DFT results

HSE06 run on CaZr2TeO8 (space group Cmmm, #65), +3% equibiaxial strain in (001), other strain components zero (remark: without LO-TO splitting) finished: ω_max(Γ) = 739 cm^-1
PET-MAD-S 1.6 (machine-learned potential) run on Hg4SSeTe2 (space group R-3m), at 1.5 GPa finished: softest optical mode frequency at q = 0 (negative if unstable) = -84.38 cm^-1
PBEsol run on Hf2PdAg (space group P4/mmm) finished: softest optical mode frequency at q = 0 (negative if unstable) = 70.02 cm^-1
PBEsol run on Ru2IrNi (space group Pmm2) finished: softest optical mode frequency at q = 0 (negative if unstable) = 128.5 cm^-1, total EPC strength λ = 0.473, electronic mean free path at T = 300 K = 4.196 nm
rMS-RPBEl run on In3PBi2 (space group P3m1, #156) finished: V/N = 34.6 Å3/atom
r²SCAN-L run on TiMoGe (space group I4/mmm, #139) finished: computed bandgap = 0.00 eV
r²SCAN+D3(BJ) run on In2GaAsP2 (space group Imm2, #44) (remark: doubtful: it includes the strain energy of another functional's geometry) finished: formation energy = -0.39 eV/atom
AM05 run on Cu2CdSnSeSTe2 (space group Cm, #8) (remark: doubtful: it includes the strain energy of another functional's geometry) finished: formation energy = -0.24 eV/atom
MS-PBEl run on NiAl2 (space group Immm, #71) finished: formation energy = -0.40 eV/atom
r²SCAN run on BaCu4As2 (space group Cmmm) finished: average DOS within approximately ±0.2 eV of the Fermi level = 0.375 states/eV per atom
r²SCAN run on beta-PbO2 (space group P42/mnm) finished: softest optical mode frequency at q = 0 (negative if unstable) = 45.56 cm^-1
PBEsol run on Pb3Ge2S3Se2 (space group R3m, #160), in the Pb3Sn2S3Se2 lattice (remark: doubtful: the cells may differ in a second way, such as a distortion that only some of them made, so their differences needn't come from the stated change) finished: computed direct gap Eg,dir = 0.478 eV
LAK run on CsLiS (space group P4/nmm, #129) (remark: doubtful) finished: electron band mass = 0.72 m0
r²SCAN run on ThSi2-type YSi2, -1.5% equibiaxial strain in (110) finished: average DOS within approximately ±0.2 eV of the Fermi level = 0.414 states/eV per atom, E(ε) − E(0) = 4.745 meV atom⁻¹, average of the two in-plane principal stresses (tension taken as positive) = -2.716 GPa
PET-OMat-S (machine-learned potential) run on HfW2Si2C5 (space group R3m) finished: B0 = 194 GPa
rSCAN run on Mo2Sn3Pb (space group Fmm2, #42) (remark: doubtful: it includes the strain energy of another functional's geometry) finished: formation energy = 0.14 eV/atom